Calculated properties

theta-Al2O3, Va(Al)–Va(O), charge -2, spin 1/2, on the Al site with 4 O at a mean 1.77 Å and the O site with 3 Al at a mean 1.83 Å, about Cs symmetry, nucleus: Al with 6 O at 1.81 to 2.08 Å, part of the defect, 7.49 Å from the atom with the most spin
functional: DD-PBE0 on HSE06 geometries
remark: the isotropic part lacks core polarization
isotropic ²⁷Al HFCC: 0.28 MHz
²⁷Al anisotropic hyperfine constant b (A∥ = a + 2b): 0.05 MHz

wurtzite AlN (P63mc), vacancy of Al next to interstitial H, charge -1, spin 1/2, about Cs symmetry, nucleus: Al with 4 N at 1.89 to 1.91 Å, 2.8 Å from the atom with the most spin
functional: PBEsol on HSE06 geometries
remark: the isotropic part lacks core polarization
isotropic ²⁷Al HFCC: 5.44 MHz
²⁷Al anisotropic hyperfine constant b (A∥ = a + 2b): 0.43 MHz